DFT results

Crystal & Space group & Functional & Calculated band gap [eV] \\
\hline
monoclinic NiMn$_{10}$N$_{8}$ (nickel manganese nitride) & C2/m, No. 12 & HSE & 0.0 \\
monoclinic Rb$_{3}$AmO$_{4}$ (rubidium americium oxide) & P2/c, No. 13 & HSE & 2.0 \\